Simulation summary

At the r2SCAN ΔSCF on r2SCAN+rVV10 geometries level, a surface Ti atom (bonded to 6 O; 1.5 Å below the adsorbate-free surface's top heavy atom) beside intact adsorbed Hf(NMe2)4 on hydroxylated anatase TiO2(001), with 4.7 terminal OH per nm² (coverage 0.78 per nm²) (remark: its lab check passed, but had no case like this; the real surface's full reconstruction is left out; at best metastable, as a reacted form is lower; less sure, as electrons probably drifted into a level that the hole pulls down; less sure for a transition metal in a compound) shows a XPS chemical shift of Ti 2p3/2 from the substrate component of -0.30 eV and a final-state relaxation term in BE(Ti 2p3/2) − BE(substrate Ti 2p3/2) of -0.10 eV.
At the PBEsol ΔSCF on r2SCAN+rVV10 geometries level, a surface Ti atom (bonded to 5 N, and to Cl of the adsorbate; level with the adsorbate-free surface's top heavy atom; one of 4 alike) beside intact adsorbed WCl5 on bare (100) face of TiN (adsorbed at a surface density of 0.86 × 10¹⁴ per cm²) (remark: its lab check passed, but had no case like this) shows a XPS chemical shift of Ti 2p3/2 from the substrate component of 0.06 eV.